rVV10 run on C14H18Au2Cl4N2 (C2/m), +1.5% biaxial strain in the (001) plane, other dimensions held finished: hole effective mass mh* harmonically averaged over directions = 1.428 m0, energy difference ΔE with respect to the unstrained lattice = 0.549 meV atom⁻¹, mean in-plane stress σ∥ (positive = tensile) = 0.484 GPa
DFT-PBEsol run on K2CeCu2S4 (C2/m) (remark: doubtful: the gap is so narrow that the bands may be inverted) finished: hole effective mass mh* harmonically averaged over directions = 1.128 m0